First-principles data

| Compound | Symmetry | Theory | Average electron effective mass [mₑ] |
|---|---|---|---|
| Mo$_2$SeTe$_3$ | Pmm2 | GGA-PBE | 0.64 |
| GeHfO$_8$Sn$_2$ | P2/m | GGA-PBEsol | 0.25 |